Calculations on tetragonal TiAl8 [I4/mmm, no. 139] with EAM (force field) yield a compression modulus of 100 GPa.

With GGA-PBEsol, we obtain for Ga substituting for Sn (site 2 of 3) in Mg4Pd2Sn5 [P2/m] (1 in 15) (remark: doubtful) a substitution energy of 0.13 eV.

Calculations on a two-dimensional (2D) nanosheet of triclinic ReTe2 (rhenium ditelluride) [P-1, no. 2] (2-layer-thick film) with r2SCAN+D3(BJ) yield a conduction-band effective mass of 0.82 m0.

Calculations on monoclinic Li4Nb4S7O [Cm, no. 8] with r²SCAN yield a theoretical E_gap of 0.98 eV.

Calculations on the (010) surface of monoclinic LiP (lithium monophosphide) [P2_1/c, no. 14] (9.8 Å thick layer) with LDA yield a work function of 4.42 eV.

With r²SCAN, we obtain for monoclinic Ag5Cu2 [C2/m, no. 12] an E_f of 0.06 eV per atom.

With r²SCAN, we obtain for Ta3NbPt5 [Imm2] an E_f of -0.55 eV per atom.

Calculations on the (11-20) surface of rhombohedral ordered Mg0.2Hg0.4Zn0.4Te [R3m, no. 160] (6.7 Å thick layer) with HISS (remark: doubtful: it includes the strain energy of another functional's geometry) yield a surface energy σ of 0.27 J m-2.

Calculations on orthorhombic Fr3KBrCl3 [Amm2, no. 38] with GGA-PBEsol yield an E_f of -1.88 eV per atom.

With HSE, we obtain for the (010) surface of monoclinic SnBiSe3 [P2_1/m, no. 11] (6.0 Å thick layer) a work function of 5.06 eV.

With HSE, we obtain for the (010) surface of monoclinic Cu2HfS3 [P2_1/m, no. 11] (7.3 Å thick layer) a surface energy σ of 0.42 J m-2.

With r2SCAN+rVV10, we obtain for substitutional Mo on the Sb site (3-fold site) in monoclinic Sb2AsS2 [C2/m, no. 12] (substitution level 1/12) a net spin magnetization integrated over the cell of 3 μB.

With HSE, we obtain for the (010) surface of orthorhombic Cs2TlAs [Amm2, no. 38] (11.2 Å thick layer) a VBM depth below vacuum of 2.00 eV.

Calculations on the (100) surface of tetragonal InAu7Ge2 [I4/mmm, no. 139] (8.7 Å thick layer) with GGA-PBEsol yield a near-Fermi-level density of states (DOS, window half-width ≈ 0.2 eV) of 0.305 states/eV per atom.

With GGA-PBEsol, we obtain for a film, in (100) orientation, of Au2InSn (~8 Å slab cut parallel to {11-20} of the hexagonal parent structure, with Bi occupying the outermost In sites) an average nearest-neighbor distance of 2.809 Å, a thickness d from the bottommost to the topmost atom of 6.971 Å and a nearest-neighbor distance between a substituted site and the rest of the film of 2.915 Å.

Calculations on monoclinic AgSn2As3 [Cc, no. 9] with HSE (remark: doubtful: it includes the strain energy of another functional's geometry) yield an E_f of -0.05 eV per atom.

With GGA-PBEsol, we obtain for Co3Pt5 [P4/mmm] (remark: without LO-TO splitting) a highest-frequency Γ mode without LO–TO splitting of 264 cm-1.

With HSE, we obtain for the (100) surface of In5P2As3 [C2] (19.0 Å film) a VBM depth below vacuum of 4.91 eV.

Calculations on monoclinic Be2Cd2Zn3S7 [Cm, no. 8] with GW (G₀W₀@r2SCAN) yield a theoretical largest eigenvalue gap in the neighborhood of the Fermi level of 3.374 eV and a theoretical energy gap between occupied and unoccupied states of 3.374 eV.

With LDA, we obtain for substitutional F on the C site in trigonal dititanium carbide [R-3m, no. 166] (substitution level 1/12) a near-Fermi-level density of states (DOS, window half-width ≈ 0.4 eV) of 0.714 states/eV per atom.

Calculations on Cl substituting for S (site 2 of 6) in AgP2BiS6 [P-1] (1 in 24) with r²SCAN yield a substitution energy of 0.73 eV.

Calculations on the (100) surface of Ba4PBiO [I4mm] (5.1 Å film) with LDA yield a VBM depth below vacuum of 1.40 eV.

Calculations on a neutral As antisite on the P site (site 5 of 6) in triclinic ordered Ga0.5Al0.5P0.75As0.25 [P1, no. 1] (32-atom host supercell, chemical potentials taken from the elemental phases) with r²SCAN yield an energy of formation of 0.22 eV.

Calculations on a neutral In vacancy in tetragonal Au5InGe [P4/mmm, no. 123] (28-atom host supercell, chemical potentials taken from the elemental phases) with LDA (remark: doubtful: it includes the strain energy of another functional's geometry) yield an energy of formation of 2.01 eV.